crystal  case  theory  remark  result
Si40O40N18C10H14 model of amorphous SiOCN with 11 at.% hydrogen  reaction Si-O + HBr → Si-Br + H-O of one molecule with one Si-O bond, scission of a representative 1.62 Å bond, with 3 O and 1 N around the attacked silicon and 2 Si subtending 120° at the leaving oxygen  PBE0-D3(BJ) on r2SCAN+rVV10 geometries  the same calculation in r2SCAN+rVV10 missed its lab check on reaction energies; the glass is a bond-switching model; the attacked bond doesn't fully break  energy of reaction from the separated gas molecule and glass, negative when energetically favored 1.45 eV
loss of one H atom from adsorbed CH3OH to the Ru(0001) surface, leaving CH2OH* and H*, at a chlorine precoverage of 5.9 atoms per nm²  periodic surface cell of 1.02 square nanometres  rev-vdW-DF2  not checked against measurements  reaction energy relative to isolated adsorbed species, without coadsorbate interactions 0.22 eV
α-cristobalite SiO2(101) with 4.9 single silanols per nm²  etch step (*O)2SiF2 + HF(g) + NH3(g) → (*O)SiF3 + *OH + NH3(g) (HF breaking the Si-O back bond, with NH3 as the proton's relay; once the site has reacted with 1 HF), 1.63 nm² cell  r2SCAN+rVV10  not checked against measurements  ΔE (separated reactants → separated products) -0.43 eV; overall reaction energy at the most favorable site found, separated reactants to separated products -0.50 eV; ΔE from separated reactants to adsorbed products, prior to desorption -1.20 eV; desorption energy of the volatile product 0.77 eV
surface reaction H2O_ads → OH_ads + H_ads on Mo(110) with 2.9 × 10¹⁴ cm⁻² of preadsorbed (CH3)3CN  periodic surface cell of 1.75 square nanometres  r2SCAN+rVV10//rev-vdW-DF2  not checked against measurements  reaction energy relative to isolated adsorbed species, without coadsorbate interactions -1.78 eV
Langmuir–Hinshelwood step cyclo[CCCHCH(O)CHCH](a) + O(a) → cyclo[CCCHCCH(O)CH](a) + OH(a) over Ir(100)  -  rev-vdW-DF2  not checked against measurements  reaction energy relative to isolated adsorbed species, without coadsorbate interactions 0.91 eV
reaction AlH2F* → AlH2* + F* on Al-terminated D023-ZrAl3(110)  -  optB88-vdW//rev-vdW-DF2  this method puts whole depositions too far uphill  reaction energy relative to isolated adsorbed species, without coadsorbate interactions 0.27 eV
SrTiO3 with an amorphous structure  reaction Ti-O + H2 → Ti-H + H-O of one molecule with one Ti-O bond, for cleavage of an individual 1.98 Å Ti–O bond chosen for a low-lying transition state, target Ti bearing 5 O, departing O shared by 3 Ti and 1 Sr at 96°, 107° and 156° to that bond  r2SCAN+rVV10  this method missed its lab check on reaction energies; a learned potential made the glass; other bonds change too; the search is unsure in glasses with a metal; reducing the cations instead may be far more favourable; the attacked bond doesn't fully break  energy of reaction from the separated gas molecule and glass, negative when energetically favored 0.24 eV
Si28B24N54C8H10 model of amorphous SiBCN with 8 at.% hydrogen  reaction B-C + HBr → B-Br + H-C of one molecule with one B-C bond, at one 1.55 Å bond taken as typical, where the attacked boron bonds to 2 N and 1 C and the departing carbon to 2 B and 2 Si, making angles of 99°, 111° and 118° with the bond  rev-vdW-DF2 on r2SCAN+rVV10 geometries  the same calculation in r2SCAN+rVV10 missed its lab check on reaction energies; the glass is a bond-switching model; this glass's gap and easiest reactions may be those of defects; the molecule splits at another bond first  energy of reaction from the separated gas molecule and glass, negative when energetically favored 0.86 eV
β-Si3N4(10-10) with NH2 and NH coverages of 4.5 and 4.5 nm⁻²  etch step (*N)3Si(NH2) + HF(g) + HF(g) → (*N)3SiF + HF(g) + NH3(g) (HF replacing NH2, with a second HF as the proton's relay), lateral cell size: 1.32 nm²  rev-vdW-DF2//r2SCAN+rVV10  not checked against measurements  ΔE_rxn with reactants and products at infinite separation -1.04 eV; reaction energy before product desorption (relative to isolated reactants) -1.80 eV; combined desorption energy of the two volatile products 0.77 eV
Si0.5Ge0.5(100)-(2×1), with one Cl on each dimer atom  etch step (*Ge)GeCl3 + HCl(g) → *GeH + GeCl4(g) (HCl breaking the last Ge-Ge back bond; once the site has reacted with 2 Cl2), at the Ge that starts bonded to Cl at 2.17, Cl at 2.17, Cl at 2.18 and Ge at 2.57 Å, whose 2.57 Å bond breaks, 1.22 nm² cell  HSE06-D3(BJ)//r2SCAN+rVV10 with a ωB97M-V cluster correction  not checked against measurements; includes the strain of a crowded layer; may include the relief of strain in an etched pit; one random arrangement of the alloy  ΔE_rxn with reactants and products at infinite separation -1.52 eV; reaction energy before product desorption (relative to isolated reactants) -1.88 eV; desorption energy E_des of the volatile product 0.36 eV
reaction Si(CH3)3(OCH(CH2N(CH3)2)(CH3))* → Si(CH3)2(OCH(CH2N(CH3)2)(CH3))* + CH3* on Cu(111)  -  RPBE//rev-vdW-DF2  not checked against measurements  reaction energy relative to isolated adsorbed species, without coadsorbate interactions 1.19 eV
surface step Al(CH3CH(CH2)CH3)2* + CuI* → Al(CH3CH(CH2)CH3)2I* + Cu* at θ-CuAl2 (101), Al/Cu termination  -  r2SCAN+rVV10//rev-vdW-DF2  this method puts whole depositions too far uphill  reaction energy relative to isolated adsorbed species, without coadsorbate interactions 0.24 eV
transfer of CH3 from adsorbed Si(CH3)3(OC(CH3)(CHC(CH3)(O))) to the Pt(111) surface to leave adsorbed Si(CH3)2(OC(CH3)(CHC(CH3)(O)))  -  rev-vdW-DF2  not checked against measurements  reaction energy relative to isolated adsorbed species, without coadsorbate interactions -1.11 eV
surface reaction O3_ads → O2_ads + O_ads on Rh(211) with 2.8 × 10¹⁴ cm⁻² of preadsorbed CH2CHCH2  periodic surface cell of 1.07 square nanometres  RPBE//rev-vdW-DF2  not checked against measurements; an adsorbed state may be short-lived; it may split as it lands; the layer rearranges into a higher form than its reference, and a lower one may exist  reaction energy relative to isolated adsorbed species, without coadsorbate interactions -2.24 eV
bare tetragonal W2N(001), of the β-Mo2N type  etch step HCl(g) → Cl (on 1 W) + H (on 1 W) (HCl splitting its H-Cl bond, starting over W and N), in-plane supercell area: 1.46 nm2  rev-vdW-DF2//r2SCAN+rVV10  not checked against measurements; its electronic state is in doubt; the surface is metastable, as it has a lower form  reaction energy relative to the separated reactants -2.45 eV
H-covered Ge(001)-2×1  reaction SiH3(g) + H* → SiH4(g) (abstraction by a radical) at a surface Sn atom next to Ge, 2.56 nm² cell  RPBE//r2SCAN+rVV10  not checked against measurements  energy of the separated products relative to the separated reactants -1.26 eV; energy of the adsorbed products relative to the separated reactants, before desorption -1.09 eV; desorption energy of the gas-phase product -0.17 eV
As2Se3 with an amorphous structure  reaction As-As + HF → As-F + H-As of one molecule with one As-As bond, reacting bond 2.57 Å long, chosen for a low transition-state energy, attacked atom As bonded to 2 Se and 1 As, leaving atom As bonded to 2 Se and 1 As, angles 93° and 104° to the bond  PBE0-D3(BJ) on r2SCAN+rVV10 geometries  the same calculation in r2SCAN+rVV10 missed its lab check on reaction energies; a learned potential made the glass  energy of reaction from the separated gas molecule and glass, negative when energetically favored 0.18 eV
bare β-Ga2O3(010)  reaction TiCl4 → TiCl3* + Cl* (dissociative adsorption), 1.37 nm² cell  RPBE//r2SCAN+rVV10  not checked against measurements; other bonds change too  reaction energy from separated reactants to product -1.92 eV
reaction Zr(CH3)2Cp2* → Zr(CH3)Cp2* + CH3* on Si-terminated ZrSi2(021) (axes c < a < b)  -  rev-vdW-DF2  this method puts whole depositions too far uphill  reaction energy relative to isolated adsorbed species, without coadsorbate interactions -1.23 eV
the reaction Co(EtCp)2* + H* → Co(EtCp)* + EtCpH* on Co(0001)  EtCpH: 1-ethylcyclopentadiene  r2SCAN+rVV10//rev-vdW-DF2  this method puts whole depositions too far uphill  reaction energy relative to isolated adsorbed species, without coadsorbate interactions -0.83 eV
the reaction AlH(CH3)2* → AlH(CH3)* + CH3* on Al-terminated RuAl(100) precovered with 22.3 Ru per nm²  1.07 nm² cell  RPBE//rev-vdW-DF2  this method puts whole depositions too far uphill; a bond is so stretched that an adsorbate may be little more than its pieces; the program warned about an electronic state; an adsorbed state may be short-lived; it may split as it lands; the surface itself rearranges; the layer rearranges into a lower form than its reference; the layer has a lower arrangement that the search missed; the layer is metastable  reaction energy relative to isolated adsorbed species, without coadsorbate interactions -0.48 eV
the reaction Si3H8* → SiH3SiHSiH3* + H* on Si-terminated IrSi(011) (axes b < a < c) precovered with 2.5 CH2CHCH2 per nm²  1.57 nm² cell  RPBE//rev-vdW-DF2  not checked against measurements; it may split as it lands; the layer rearranges into a higher form than its reference, and a lower one may exist; an adsorbate has partly split  reaction energy relative to isolated adsorbed species, without coadsorbate interactions -0.76 eV
reaction Al(CH3CH(CH2)CH3)2(Me-amd)* → Al(CH3CH(CH2)CH3)(Me-amd)* + CH3CH(CH2)CH3* on Al-terminated NiAl(100)  Me-amd: N,N'-dimethylacetamidinate  optB88-vdW//rev-vdW-DF2  this method puts whole depositions too far uphill  reaction energy relative to isolated adsorbed species, without coadsorbate interactions -0.88 eV
otherwise clean Ge(001)-2×1  reaction PH* → P* + H* (decomposition of an adsorbed fragment; the group's H moves to a surface Ge atom that is bonded to its site) bridging neighbouring atoms of two dimers in one row (Ge and Ge), 2.56 nm² cell  r2SCAN+rVV10  not checked against measurements; other bonds change too; the surface rearranged as it relaxed  reaction energy ΔE 0.09 eV